DFT results

| formula | symmetry | case | method | remark | result |
|---|---|---|---|---|---|
| hydrogen-free a-SiOC containing 9 at.% carbon (Si<sub>42</sub>C<sub>10</sub>O<sub>64</sub> cell) | - | one Ne atom, TS geometry, bottleneck site of one supercell, within a ring formed by 10 Si, 1 C and 9 O atoms, centred 2.34 Å from the closest atom of the undistorted network, shortest contact Ne···O = 2.43 Å | r²SCAN+rVV10 | the glass is a bond-switching model | Bader charge of Ne -0.02 e; largest displacement of an atom of the glass 0.10 Å; strain energy of the glass 0.04 eV |
| amorphous InGaZnO4 of low density (4.75 g/cm³) | - | H atom (of a hydroxyl; nearest O at 0.976 and 2.17 Å; its O has In at 2.24 Å (which has 6 O), In at 2.25 Å (6 O), In at 2.26 Å (5 O)) at interstitial H (charge -1; as a hydroxyl; nearest metals In at 2.7 Å, In at 2.8 Å, In at 2.8 Å, Ga at 2.8 Å and Ga at 2.9 Å) | LAK on r²SCAN geometries | such values missed their lab check, which had only other elements; a learned potential made the glass; it may ionize in a larger cell; metals trap two of the electrons, and in HSE06 such forms are almost never as stable as charge +1; includes a lasting rearrangement of the glass | quadrupole coupling C_Q of ²H 0.266 MHz; field-gradient asymmetry η 0.04 |
| one Sb atom filling a single Mo vacancy 5.0 Å beneath the Si-terminated (112) facet of tetragonal-phase MoSi<sub>2</sub> | - | - | rev-vdW-DF2 | this method missed its lab check on pure metals | substitution energy (Sb taken from gaseous SbH3 minus 3/2 H2, Mo returned to solid Mo) 3.99 eV |
| Rh(C<sub>2</sub>H<sub>4</sub>)Cl<sub>2</sub> adsorbed on the Al/Rh-terminated RhAl(110) surface | - | - | rev-vdW-DF2 | some starts fell apart, so it may be short-lived | net Bader charge on the adsorbate -1.24 e; work function change on adsorption (one adsorbate per 1.01 nm²) -0.40 eV; highest harmonic wavenumber of the adsorbate 3126 cm-1 |
| α-cristobalite SiO2(101) with 4.9 single silanols per nm² | - | band of the Si-O stretch of OH bonded to Hf and Si (mixed with the motion of the slab's own bonds; one mode per cell) at the reacting site before the step O-HfCl3* + N2H4 → O-HfCl2(NHNH2)* + HCl (earlier: HfCl4 binds at O-H and loses Cl as HCl), 1.6 nm² cell | DFT (PBEsol) | - | mean length of the stretching bonds 1.685 Å |
| fluorinated (-111)-oriented slab of monoclinic HfO<sub>2</sub> with 18.3 × 10¹⁴ fluorine atoms per cm² | - | ligand transfer F* + Ga(CH3)3 → CH3* + GaF(CH3)2, which hands CH3 to a top Hf atom (originally bonded to 5 F and 3 O), simulation cell with a 1.31 nm² cross-section parallel to the surface | rev-vdW-DF2//r²SCAN+rVV10 | not checked against measurements; the starting site has a lower form; the surface is metastable, as it has a lower form | adsorption energy before reaction (negative if bound) -0.42 eV; reaction energy (from the separated reactants to the separated products) 0.96 eV; reaction energy (from the separated reactants to the adsorbed products, before desorption) 0.15 eV; desorption energy of the gaseous product 0.81 eV |
| one manganese atom on an unsupported 1T-phase PtS<sub>2</sub> monolayer with one sulfur vacancy on the upper side | - | adsorbed state for incidence from below | r²SCAN+rVV10 | this method missed its lab check | height above the sheet's mid-plane -2.23 Å |
| unsupported 6-cation-layer (001) slab cleaved from ferroelectric o-ZrO<sub>2</sub> (Pca21) | - | polar direction [001], NH<sub>3</sub> taken up on top and bottom (2 each per 27 Å² cell), faces identified by the polarization of the freshly cut slab | LDA on r²SCAN+rVV10 geometries | not checked against measurements; the film left that phase as it relaxed, and what it became depends on the search; sensitive to the arrangement of H | vacuum level at the polarization's positive face minus that at its negative face -1.10 eV |
| adsorbate-free cubic-phase TaN(100) with structural distortion | - | C atom (bonded to H and 2 C, and to Ta of the surface; C-C 1.44 to 1.52 Å, C-surface Ta 2.37 Å; one of 4 alike) of intact adsorbed aniline, adsorbed at a surface density of 0.65 × 10¹⁴ per cm² | r²SCAN ΔSCF on r²SCAN+rVV10 geometries | not checked against measurements; the thin slab distorts; the surface is metastable, as it has a lower form; the slab is probably too thin, so it may be 0.4 eV off | core-level C 1s binding-energy shift (relative to C bonded to H and 2 C in gaseous aniline, 1.39 and 1.40 Å from its heavy neighbours, after adding the adsorbate-free surface's work function) -2.19 eV; initial-state part of the C 1s shift (relative to C bonded to H and 2 C in gaseous aniline, 1.39 and 1.40 Å from its heavy neighbours, after adding the adsorbate-free surface's work function) 0.16 eV; final-state (screening) part of the C 1s shift (relative to C bonded to H and 2 C in gaseous aniline, 1.39 and 1.40 Å from its heavy neighbours, after adding the adsorbate-free surface's work function) -2.35 eV |
| corundum (aluminum(III) oxide) | - | Mg<sub>Al</sub> center, 1×10²⁰ cm⁻³ of defects in the -1 charge state, neglecting phonon-carrier scattering | r²SCAN + T-matrix and Boltzmann transport | this method missed its lab check on dopants that give free carriers; the defect's scattering is probably a little low | mean phonon-defect scattering rate (2 THz) 0.039 ns⁻¹; mean phonon-defect scattering rate (3 THz) 0.20 ns⁻¹; mean phonon-defect scattering rate (4 THz) 0.69 ns⁻¹; mean phonon-defect scattering rate (6 THz) 5.3 ns⁻¹; mean phonon-defect scattering rate (8 THz) 21 ns⁻¹; mean phonon-defect scattering rate (12 THz) 59 ns⁻¹ |
| pyridine adsorbed on bare In0.5Ga0.5As(110) | - | coverage 0.69 per nm², intact | ωB97M-V//r²SCAN+rVV10 | the same calculation in r2SCAN+rVV10 missed its lab check; the alloy is an ordered stand-in | adsorption energy (negative if bound) -1.37 eV |
| a-Si<sub>3</sub>N<sub>4</sub> with 4.3 NH<sub>2</sub>/nm² and 4.3 NH/nm² | - | reaction N-H* + TiBr4 → N-TiBr3* + HBr, surface cell area 1.16 nm², p = 10 Pa | transition-state theory on HSE06-D3(BJ)//r²SCAN+rVV10 | r2SCAN+rVV10 missed its lab check on sticking probabilities; its edge-sharing tetrahedra may be unusually reactive; one patch of a glass that a learned potential made; the saddle may be that of another motion; the slab has a lower form | log10 of the reaction probability per collision (250 °C) 0.0 |
| hydroxylated rutile SnO2(110), with 4.7 terminal OH and 4.7 bridging OH per nm², after replacing 0.8 OH per nm² by Cl | - | simulation cell with a 1.29 nm² cross-section parallel to the surface | r²SCAN+rVV10 | from a provisional projection; sensitive to the slab's thickness | mean ICOHP of the intact back bonds to O before the modification (surface Sn bonded to 1 Cl of the added atoms) -4.54 eV; mean ICOHP of the intact back bonds to O after the modification (surface Sn bonded to 1 Cl of the added atoms) -4.57 eV |
| reaction TiBr* + H* → Ti* + HBr* on Si-terminated TiSi(210) (axes b < c < a) | - | - | harmonic transition-state theory on rev-vdW-DF2 | this method missed its lab check on barriers; no saddle, and the path may rise further | log10 of the forward rate constant in s⁻¹ (200 °C, per site at unit coverages) -11.6; log10 of the forward rate constant in s⁻¹ (300 °C, per site at unit coverages) -7.1; log10 of the forward rate constant in s⁻¹ (400 °C, per site at unit coverages) -3.9; log10 of the backward rate constant in s⁻¹ (300 °C, per site at unit coverages) 12.4 |
| V_O + NH near the interface of a-SiO<sub>2</sub> on a-InGaZnO<sub>4</sub> (model no. 2) | - | 0.5 Å into the a-InGaZnO<sub>4</sub> from interface 1 | hybrid DFT (HSE06) | one site in one model; the passivant doesn't stay bonded at the defect; this method missed its lab check | isotropic N-14 hyperfine coupling of the atom with the most spin (charge state +4) 26.7 MHz |
| added Mo atom in a-SiCN:H (H content 39 at.%) | - | total charge 0, sample mean over the set of cells | DFT (r2SCAN) | the glass is a bond-switching model; an electronic state is unsure; a saddle is unconfirmed; charge or spin leaves the guest in some cells | Bader charge of Mo (at the transition state of migration) 0.91 e; net spin moment (at the transition state of migration) 2 μB; distance from Mo to its nearest atom (at the transition state of migration) 1.67 Å; strain energy of the glass (at the transition state of migration) 8.51 eV |
| wurtzite ZnO alloyed with Mg at 50% of the cation sites | - | film orientation (0001), +3% biaxial strain, single quasi-random Zn<sub>24</sub>Mg<sub>24</sub>O<sub>48</sub> supercell, mono-domain | DFT (r2SCAN) | not checked against measurements | elastic constant C11 194 GPa; elastic constant C12 105 GPa; elastic constant C13 104 GPa; elastic constant C33 93 GPa; elastic constant C44 59 GPa |
| Ni2Al3 | P-3m1 | randomly placed Ni atoms on Al sites, 3.0 per 100 lattice sites, or 5% of the Al sites | DFT (PBEsol) | - | shortest distance from Ni to the nearest Ni 2.37 Å; shortest distance from Ni to the nearest Al 2.31 Å; shortest distance from Al to the nearest Al 2.67 Å |
| aqueous cleavage of the Ge-Ge bond of GeH3-GeH3 (a cluster model of germanium) by F⁻ | - | extra explicit H2O: 3, etchant: 1 mol/L, pathway: direct, no adduct | r²SCAN-D4/SMD//B3LYP-D4 | this method missed its lab check; no saddle was found, so a constrained structure stands in for it | Gibbs energy of the first transition state relative to the separated reactants (Ge-F forms and Ge-Ge breaks, 25 °C) 138.1 kJ/mol; Gibbs energy of the second transition state relative to the separated reactants (Ge-O forms, 25 °C) 139.0 kJ/mol |
| gas-phase dissociative electron attachment e⁻ + InMe2(NC4H8) → InMe2 + NC4H8⁻ | - | ligand: pyrrolidino | B2GP-PLYP-D3(BJ)//ωB97X-D3(BJ) | not checked against measurements | thermochemical threshold energy at 0 K 2.17 eV |
| amorphous mixed oxide of indium, gallium and zinc in the atomic proportions 1:3:2 | - | O atom (bonded to 1 In and 2 Ga; 3.00 Å from the defect) at an O vacancy holding two H (charge 0; as two H on metals; the missing O was bonded to 2 In and 1 Ga; nearest metals In at 1.8 Å, Ga at 1.8 Å, In at 2.3 Å, Ga at 3.1 Å and Ga at 3.2 Å) | DFT (r2SCAN) | not checked against measurements; a learned potential made the glass; with the core hole its sign may differ | initial-state O 1s binding-energy shift (relative to its element's mean in the defect-free film) 0.35 eV; initial-state O 1s binding-energy shift (relative to the same atom without the defect) 0.22 eV |
| gas-phase reaction PI2 → PI + I | - | - | a collision-limit estimate on ωB97M-V//PBE0-D3(BJ) | not checked against measurements | log10 of an upper bound on the high-pressure rate constant in s⁻¹ (200 °C) -5.3; log10 of an upper bound on the high-pressure rate constant in s⁻¹ (300 °C) -1.7; log10 of an upper bound on the high-pressure rate constant in s⁻¹ (400 °C) 0.8 |
| the gas-phase dissociation SnOCl2 → SnOCl + Cl | - | - | PBE0-D3(BJ)//ωB97X-D3(BJ) | not checked against measurements | bond dissociation energy at 0 K 2.74 eV |
| amorphous mixed oxide of indium, gallium and zinc in the atomic proportions 1:1:4 | - | O atom (bonded to 2 Ga and 2 Zn; to 2 Ga and 1 Zn without the defect; 2.80 Å from the defect) at an O vacancy holding one H (charge -1; as H on metal; the missing O was bonded to 1 In, 1 Ga and 2 Zn; nearest metals Zn at 1.6 Å, In at 1.6 Å, Zn at 2.1 Å, Zn at 2.4 Å and Ga at 2.9 Å) | DFT (r2SCAN) | such values missed their lab check; a learned potential made the glass; it may ionize in a larger cell; metals trap two of the electrons, and in HSE06 such forms are almost never as stable as charge +1 | quadrupole coupling C_Q of ¹⁷O 3.31 MHz; field-gradient asymmetry η 0.18 |